Simulation summary

freestanding (111)-oriented ZrO₂ thin film 5 cation layers thick, cut from the ferroelectric orthorhombic Pca2_1 phase, polar axis c, with 4 HF taken up on each face per 46 Å² cell by r2SCAN+rVV10 (remark: not checked against measurements; includes the effect of the field from its faces' net charge) → excess energy per surface area (mean of both faces, relative to the crystal and free HF at 0 K) -0.826 J/m², energy relative to the bulk monoclinic (P21/c) phase and free HF at 0 K -201.1 meV per cation, energy change from the bare film (per HF taken up, negative if favorable) -1.724 eV
freestanding (101)-oriented HfO₂ thin film 5 cation layers thick, cut from the ferroelectric orthorhombic Pca2_1 phase, polar axis c, bare by PBEsol on r2SCAN+rVV10 geometries (remark: not checked against measurements; includes the effect of the field from its faces' net charge; it may have no barrier to the lower form; only metastable) → excess energy per surface area (mean of both faces, relative to the crystal) 2.003 J/m², energy relative to the bulk monoclinic (P21/c) phase 970.2 meV per cation
free-standing (100) slab of tetragonal (P42/nmc) Hf₀.₅Zr₀.₅O₂ with 8 cation layers, indexed on a 3.6 × 3.6 × 5.2 Å cell, Hf and Zr in alternate planes, bare by LDA on r2SCAN+rVV10 geometries (remark: not checked against measurements; the film left that phase as it relaxed, and what it became depends on the search) → excess energy per surface area (mean of both faces, relative to the crystal) 1.476 J/m², energy relative to the bulk monoclinic (P21/c) phase 511.6 meV per cation, magnitude of the difference between its faces' vacuum levels 0.00 eV